Crystal	Case	Method	Remark	Result
gaseous BCl2(PH3)	name: dichloro(phosphine)boron	binary-encounter-Bethe (BEB) theory on Hartree-Fock orbitals with an ωB97M-V threshold	this method missed its lab check	peak total electron-impact ionization cross section 13.0 Å²
gaseous MoFCl	name: chlorofluoromolybdenum	binary-encounter-Bethe (BEB) theory on G0W0 levels//ωB97X-D3(BJ)	not checked against measurements	peak total electron-impact ionization cross section 10.1 Å²; electron energy at the peak of the ionization cross section 76 eV
gaseous Cr(CO)4(NMe3)	name: tetracarbonyl(trimethylamine)chromium	binary-encounter-Bethe (BEB) theory on Hartree-Fock orbitals with an ωB97M-V threshold	not checked against measurements; its ionization threshold is unsure	peak total electron-impact ionization cross section 23.8 Å²; electron energy at the peak of the ionization cross section 91 eV
gaseous Si(CH2tBu)F3	name: trifluoro(neopentyl)silane	binary-encounter-Bethe (BEB) theory on Hartree-Fock orbitals with an ωB97M-V threshold	this method missed its lab check	peak total electron-impact ionization cross section 17.0 Å²
gaseous ZnH(vinyl)	name: hydrido(vinyl)zinc	binary-encounter-Bethe (BEB) theory on Hartree-Fock orbitals with an ωB97M-V threshold	this method missed its lab check	peak total electron-impact ionization cross section 8.06 Å²
gaseous AlMe2F	name: fluorodimethylaluminium	binary-encounter-Bethe (BEB) theory on Hartree-Fock orbitals with an ωB97M-V threshold	this method missed its lab check	peak total electron-impact ionization cross section 9.39 Å²
gaseous CMe	name: methylcarbon	binary-encounter-Bethe (BEB) theory on Hartree-Fock orbitals with an ωB97M-V threshold	this method missed its lab check	peak total electron-impact ionization cross section 4.96 Å²
gaseous GeCp(OH)	name: (cyclopentadienyl)(hydroxo)germanium	binary-encounter-Bethe (BEB) theory on Hartree-Fock orbitals with an ωB97M-V threshold	this method missed its lab check	peak total electron-impact ionization cross section 16.0 Å²
gaseous pyrimidine	-	binary-encounter-Bethe (BEB) theory on G0W0 levels//ωB97X-D3(BJ)	this method missed its lab check	peak total electron-impact ionization cross section 12.3 Å²
gaseous AlH(CF3)	name: hydrido(trifluoromethyl)aluminium	binary-encounter-Bethe (BEB) theory on Hartree-Fock orbitals with an ωB97M-V threshold	this method missed its lab check	peak total electron-impact ionization cross section 7.42 Å²
gaseous Ga(OH)	name: hydroxogallium	binary-encounter-Bethe (BEB) theory on Hartree-Fock orbitals with an ωB97M-V threshold	this method missed its lab check	peak total electron-impact ionization cross section 4.91 Å²
gaseous Ru(chd)(CO)	name: carbonyl(1,3-cyclohexadiene)ruthenium	binary-encounter-Bethe (BEB) theory on G0W0 levels//ωB97X-D3(BJ)	not checked against measurements	peak total electron-impact ionization cross section 26.6 Å²; electron energy at the peak of the ionization cross section 72 eV
gaseous TaCl4(Me-amd)	name: tetrachloro(N,N'-dimethylacetamidinato)tantalum	binary-encounter-Bethe (BEB) theory on G0W0 levels//ωB97X-D3(BJ)	not checked against measurements	peak total electron-impact ionization cross section 33.8 Å²; electron energy at the peak of the ionization cross section 71 eV
gaseous ScI2	name: scandium diiodide	binary-encounter-Bethe (BEB) theory on G0W0 levels//ωB97X-D3(BJ)	not checked against measurements	peak total electron-impact ionization cross section 15.8 Å²; electron energy at the peak of the ionization cross section 52 eV
gaseous ScCp2(SiH3)	name: bis(cyclopentadienyl)(silyl)scandium	binary-encounter-Bethe (BEB) theory on G0W0 levels//ωB97X-D3(BJ)	not checked against measurements	peak total electron-impact ionization cross section 33.0 Å²; electron energy at the peak of the ionization cross section 68 eV
gaseous H2SO4	name: sulfuric acid	binary-encounter-Bethe (BEB) theory on G0W0 levels//ωB97X-D3(BJ)	this method missed its lab check	peak total electron-impact ionization cross section 9.07 Å²
gaseous Rh(OH)3	name: trihydroxorhodium	binary-encounter-Bethe (BEB) theory on G0W0 levels//ωB97X-D3(BJ)	not checked against measurements	peak total electron-impact ionization cross section 12.3 Å²; electron energy at the peak of the ionization cross section 88 eV
gaseous SbHBr2	name: dibromohydridoantimony	binary-encounter-Bethe (BEB) theory on Hartree-Fock orbitals with an ωB97M-V threshold	this method missed its lab check	peak total electron-impact ionization cross section 12.7 Å²
gaseous AsEt	name: ethylarsenic	binary-encounter-Bethe (BEB) theory on Hartree-Fock orbitals with an ωB97M-V threshold	this method missed its lab check	peak total electron-impact ionization cross section 9.90 Å²
gaseous LaCl2I	name: dichloroiodolanthanum	binary-encounter-Bethe (BEB) theory on G0W0 levels//ωB97X-D3(BJ)	not checked against measurements	peak total electron-impact ionization cross section 18.1 Å²; electron energy at the peak of the ionization cross section 60 eV
gaseous Te(SiH3)2	name: bis(silyl)tellurium	binary-encounter-Bethe (BEB) theory on G0W0 levels//ωB97X-D3(BJ)	this method missed its lab check	peak total electron-impact ionization cross section 15.3 Å²
gaseous Ga(allyl)Me	name: (allyl)(methyl)gallium	binary-encounter-Bethe (BEB) theory on Hartree-Fock orbitals with an ωB97M-V threshold	this method missed its lab check	peak total electron-impact ionization cross section 13.9 Å²
gaseous Al(tBu)Cl2	name: (tert-butyl)dichloroaluminium	binary-encounter-Bethe (BEB) theory on G0W0 levels//ωB97X-D3(BJ)	this method missed its lab check	peak total electron-impact ionization cross section 21.2 Å²
gaseous Mg(thd)	name: (2,2,6,6-tetramethyl-3,5-heptanedionato)magnesium	binary-encounter-Bethe (BEB) theory on G0W0 levels//ωB97X-D3(BJ)	this method missed its lab check	peak total electron-impact ionization cross section 35.8 Å²